Calculated properties

When monoclinic hafnium oxide [P21/c, monoclinic] is calculated with PW91, the theoretical electronic band gap is 3.97 eV. Experiment gives HfO2 (P21/c) a band gap of 5.8 eV (monoclinic).
When Zr3Ga2 [P4/mbm, tetragonal] is calculated with DFT-LDA, the theoretical electronic band gap is 0.00 eV.
When K2SeCl3I3 [R3m, rhombohedral] (at 2 GPa) is calculated with DFT (PBE), the theoretical electronic band gap is 0.90 eV.
When GeSi3 [P3m1] (+2.4% biaxial strain in the (0001) plane) is calculated with PBE0@PBE, the theoretical electronic band gap is 1.35 eV.
We ran DFT-LDA on ordered PtS1.25Se0.75 [Cm, monoclinic] (at 4 GPa) and found that its theoretical electronic band gap is 0.00 eV.
When Na2TaNbO6 [R3] (+1% biaxial strain in the (0001) plane) is calculated with HSE06@PBE, the theoretical electronic band gap is 4.61 eV.
We ran DFT-LDA on Hg3S2Te [C2] (C2 order with 27% unlike pairs) (remark: doubtful: the gap is so narrow that the bands may be crossed or inverted) and found that its theoretical electronic band gap is 0.14 eV.
When wurtzite cadmium sulfide [P63mc, hexagonal] (-2.4% biaxial strain in the (0001) plane, other dimensions held) is calculated with DFT (PBEsol), the theoretical electronic band gap is 1.02 eV. In experiments on unstrained CdS (P63mc), the band gap is 2.4 eV (295 K).
When VMnAs [P4/nmm, tetragonal] (+1.5% biaxial strain in the (100) plane) is calculated with DFT (PBE), the theoretical electronic band gap is 0.00 eV.
We ran DFT (PBEsol) on YRh3C [Pm-3m] (+3% uniaxial strain along [111]) and found that its theoretical electronic band gap is 0.00 eV.
We ran DFT (PBE) on MoV4C5 [R-3m] (at 8 GPa) and found that its theoretical electronic band gap is 0.00 eV.
When Sn3C2Ge [P3m1] (at 4 GPa) is calculated with r2SCAN+rVV10, the theoretical electronic band gap is 0.00 eV.
When InAlPSb [R3m, rhombohedral] is calculated with hybrid DFT (HSE06), the theoretical electronic band gap is 0.69 eV.
When ordered Si0.5Ge0.25Sn0.25 [P-4m2, tetragonal] (-2.4% biaxial strain in the (001) plane) is calculated with hybrid DFT (HSE06), the theoretical electronic band gap is 0.73 eV.
We ran DFT (PBE) on Li3Zn [I4/mmm, tetragonal] and found that its theoretical electronic band gap is 0.00 eV.
When ordered ReSe1.5Te0.5 [P-3m1, trigonal] is calculated with WC, the theoretical electronic band gap is 0.00 eV.